Ga_1 on Al(100)
functional: RPBE
remark: the same calculation in r2SCAN+rVV10 missed its lab check on barriers
hopping diffusion barrier E_hop along the lowest-barrier direction: 0.368 eV

one adsorbed Ti atom on a (110)-oriented Ta substrate compressed by 3% along both in-plane directions
functional: RPBE
remark: not checked against measurements; functionals disagree on its spin
hopping diffusion barrier E_hop along the lowest-barrier direction: 0.176 eV

single iridium adatom on a bare InP(110) surface
functional: HSE06//r2SCAN+rVV10
remark: the same calculation in r2SCAN+rVV10 missed its lab check on barriers; the adatom is metastable, as it's lower once it enters or rearranges the surface; it may sink or react before it hops; it lies within the top layers, so is no ordinary adatom; probably depends on the cell's size
hopping diffusion barrier E_hop along the lowest-barrier direction: 0.464 eV

one adsorbed Ag atom on a (111)-oriented Cu substrate compressed by 1.5% along both in-plane directions
functional: r2SCAN+rVV10
remark: not checked against measurements
hopping diffusion barrier E_hop along the lowest-barrier direction: 0.036 eV